First-principles data

* double perovskite Ba2GdSbO6: r²SCAN (remark: doubtful) directionally averaged hole effective mass (harmonic mean) 1.658 mₑ